First-principles data

Within r2SCAN ΔSCF on HSE06 geometries, a Si atom (bonded to 2 O at 1.62 to 1.65 Å and 2 Si at 2.34 to 2.38 Å; 2.3 Å into the Si from the interface) in a stack of structural model 4 of SiO2 on (001)-oriented Si (remark: atoms' shifts narrowly missed their lab check; one small model of the interface; the frozen core made Si's shifts 12% too large in test molecules) is found to have a ΔBE(Si 2p) vs. the mean in the Si interior of 1.74 eV. A Si atom (bonded to 1 F at 1.59 Å and 3 C at 1.84 to 1.89 Å; bonded to the added F; 0.4 Å into the 4H-SiC from the interface) at a Si dangling bond (backed by three C) with added F (charge 0; 0.3 Å into the amorphous SiO2 from the interface) in a stack of SiO2/4H-SiC(1-100) was studied in PBEsol ΔSCF on HSE06 geometries (remark: atoms' shifts narrowly missed their lab check; one small model of the interface; the frozen core made Si's shifts 12% too large in test molecules), where its Si 2p binding energy shift with respect to the average in the interior of defect-free 4H-SiC equals 0.59 eV, its initial-state contribution to the Si 2p core-level shift relative to the mean line position inside defect-free 4H-SiC equals 0.17 eV and its Si 2p CLS, final-state part (ref. mean line inside defect-free 4H-SiC) equals 0.42 eV. The Sn_Si–Te_Si center in diamond cubic silicon [Fd-3m] (charge +2, atom: Si with 3 Si at 2.34 to 2.35 Å and 1 Te at 2.60 Å, 2.6 Å from the defect) was studied in PBEsol ΔSCF on r2SCAN geometries (remark: such values missed their lab check; one k-point can split like atoms by about 0.3 eV; the frozen core may make Si's shifts 10 to 20% too large; less sure, as charge may have moved towards the hole), where its Si 2p XPS chemical shift relative to the defect-free host equals 1.15 eV.